compound; symmetry; system; theory; remark; calculated band-gap energy [eV]
NaMgP; #129; -; DFT-HSE06; -; 2.50
Ca2SnSe4; #55; -; DFT-PBEsol; doubtful: the gap is so narrow that the bands may be crossed or inverted; 0.04
ScSbO4; #14; -; DFT-HSE06; -; 4.02
CoCuAl; #107; -3.6% uniaxial strain along [110], other dimensions held; DFT-HSE06; -; 0.00
MoSiSb; #129; -; DFT-HSE06; -; 0.00
Rb2VCl3F; #71; +0.8% uniaxial strain along [001]; DFT-HSE06; not the ground state; 3.23
TiRh2In; #123; -; r2SCAN+rVV10; -; 0.00
K3SeH; #221; -; mBEEF; -; 3.73